Simulation summary

Q: What does r2SCAN+D3(BJ) give for ordered AlGeTe0.75S0.25 (No. 6) (constrained to the Ga4Ge4Te3S lattice)?
A: The electron band mass is 0.24 m_e.

Task: estimate the MS2 result for GaSbO4 (No. 30).
Answer: volume per atom 11 Å^3/atom

Q: What does DFT-PBEsol give for InLa2O2 (No. 139)?
A: The volume per atom is 23 Å^3/atom.

Q: What does DFT-PBEsol give for ZnCuS2 (No. 156)?
A: The reflectivity R(λ = 589 nm) is 4.163 %, the RI at 589 nm is 1.281, the extinction coefficient κ (λ = 589 nm) is 0.379, the RI at 193 nm is 2.408 and the extinction coefficient κ (λ = 193 nm) is 1.793.

Task: estimate the SG4 result for Ta4BaC6 (No. 123).
Answer: density of electronic states g(E) within roughly 0.4 eV on either side of the Fermi level 0.555 states/eV per atom

Q: What does hybrid DFT (HSE06) give for Ti3Ni3Ge2Si (Imm2)?
A: The calculated band-gap energy is 0.9 eV.

Task: estimate the DFT-PBEsol result for MgAg2Mn2O6 (R-3).
Answer: magnetization M 0.5 μ_B/atom

Q: What does DFT-PBEsol give for ordered MgGe0.5Si0.5P2 (No. 82)?
A: The formation energy is -0.4 eV atom⁻¹.

Task: estimate the DFT-PBEsol result for Fe6CGe2 (No. 189).
Answer: density ρ 8.462 g/cm^3, average nearest-neighbour interatomic distance 2.232 Å, lattice parameter along the a axis 6.218 Å, c-axis lattice parameter 2.886 Å and average of the 9 shortest interatomic distances from the C site 2.148 Å

Task: estimate the hybrid DFT (HSE06) result for Hf4GaO8 (F-43m) (-1.5% biaxial strain in the (001) plane).
Answer: calculated band-gap energy 0.0 eV

Q: What does DFT (r2SCAN) give for Zn2Hg4MgSe7 (No. 44) (remark: doubtful: the gap is so narrow that the bands may be inverted)?
A: The electron band mass is 0.04 m_e.

Task: estimate the hybrid DFT (HSE06) result for Al4CdAs2P2S (No. 6) (biaxially strained by +0.75% in the (001) plane).
Answer: volume per atom 22 Å^3/atom

Task: estimate the MACE-MPA-0 (machine-learned potential) result for VNi2AgS4 (No. 111) (biaxially strained by +1% in the (001) plane).
Answer: volume per atom 21 Å^3/atom

Q: What does PET-OMAD-S (machine-learned potential) give for ordered Cd0.25Hg0.75Te (No. 121) (biaxially strained by -1% in the (100) plane)?
A: The strain energy per atom is 0.475 meV per atom and the mean in-plane stress (negative in compression) is -0.254 GPa.

Task: estimate the r2SCAN-L result for Co6Nb4Ta3 (No. 166) (remark: doubtful: it includes the strain energy of another functional's geometry).
Answer: formation energy -0.2 eV atom⁻¹

Task: estimate the PET-MAD-S 1.6+D3(BJ) (machine-learned potential) result for PtSnZrS6 (No. 156) (biaxially strained by +1% in the (0001) plane).
Answer: strain energy per atom 2.356 meV per atom and mean in-plane stress (negative in compression) 1.769 GPa

Q: What does r2SCAN+D3(BJ) give for S (No. 2)?
A: The longest S–X distance (X = first-shell neighbor) is 2.055 Å.

Task: estimate the DFT-PBEsol result for Zn3Mg3S4Te2 (No. 156).
Answer: bulk modulus 55 GPa

Task: estimate the rVV10 result for Sn2TiS6 (No. 148) (remark: without LO-TO splitting).
Answer: highest-frequency Γ mode without LO–TO splitting 306 cm^-1

Task: estimate the DFT (r2SCAN) result for ordered Mg0.5Hg0.25Zn0.25S (No. 160).
Answer: volume per atom 23 Å^3/atom

Q: What does PET-MAD-S 1.6 (machine-learned potential) give for Hg5Se4Te (R3m) (+3% biaxial strain in the (0001) plane)?
A: The strain energy per atom is 12.75 meV per atom and the mean in-plane stress (negative in compression) is 2.154 GPa.

Q: What does PET-OMat-S (machine-learned potential) give for BaFe3O4 (Cmmm) (remark: doubtful: it relaxed to a cell whose proportions differ from the given one's by over 8%)?
A: The bulk modulus is 72 GPa.

Task: estimate the DFT-PBEsol result for CoMoV3Ti3 (No. 146).
Answer: density of electronic states g(E) within roughly 0.4 eV on either side of the Fermi level 1.208 states/eV per atom and configurational energy (R-3 ordering taken as zero) 15.83 meV per atom

Q: What does non-SCC DFTB+LJ (tight binding) give for C4H12Si (Pnma) (at 2 GPa)?
A: The calculated band-gap energy is 13.3 eV.